C2H5* dissociation into CH3* and CH2* on Mo(111) was studied in optB88-vdW//rev-vdW-DF2 (remark: the same calculation in rev-vdW-DF2 missed its lab check), where its reaction barrier measured from the adsorbed reactant equals 1.07 eV.

RuH(PF2)2(PF3)* dissociation into RuH(PF2)(PF3)* and PF2* on Ru(0001) was studied in r2SCAN+rVV10//rev-vdW-DF2 (remark: the same calculation in rev-vdW-DF2 missed its lab check; an earlier saddle may be higher), where its reaction barrier measured from the adsorbed reactant equals 0.50 eV.

the reaction cyclo[C(CH3)CH2CH2CH2CH2]* → cyclo[C(CH3)CH2CH2CH2CH]* + H* on Ir(211) was studied in optB88-vdW//rev-vdW-DF2 (remark: the same calculation in rev-vdW-DF2 missed its lab check), where its reaction barrier measured from the adsorbed reactant equals 0.13 eV.